Simulation summary

DFT-PBEsol gives a neutral In-on-Sb antisite in InAlSb2 (P-4m2) (32-atom cell) an average outward relaxation of the first-neighbor shell around the defect of -0.037 angstrom and a largest host-atom relaxation distance of 0.222 angstrom.

DFT (LDA) gives B1 HfC(110) surface (8.1 Å film) a surface formation energy of 4.08 J m-2. Measurements on HfC (phase not stated) find a mean surface energy of 2.13 J/m² (1723 K, multiphase equilibrium).

DFT (LDA) gives ordered Mg0.5Zn0.5O(110) surface (P4/mmm) (6.3 Å film) a surface formation energy of 1.02 J m-2.

revPBE+D3(BJ) gives Ge3C(11-20) surface (P3m1) (5.4 Å film) (remark: doubtful) a density of states N(E) averaged over approximately EF ± 0.2 eV of 0.248 states/eV per atom.

DFT-PBE gives the (100) surface of Zr3Ga2 (P4/mbm) (10.9 Å film) (remark: doubtful: it includes the strain energy of another functional's geometry) a surface formation energy of 2.06 J m-2.

DFT-PBEsol gives the (001) surface of RhSn (P213) (5.1 Å film) a work function Φ of 4.47 eV.

DFT (LDA) predicts that a neutral In vacancy (V_{In}) in a sheet of GeIn2Te4 (28-atom cell) has a density of states N(E) averaged over approximately EF ± 0.4 eV of 0.443 states/eV per atom.

DFT-PBEsol predicts that a neutral Pd-on-Ru antisite in Pd3Ru (P63/mmc) (24-atom cell) has an average outward relaxation of the first-neighbor shell around the defect of 0.024 angstrom and a largest host-atom relaxation distance of 0.026 angstrom.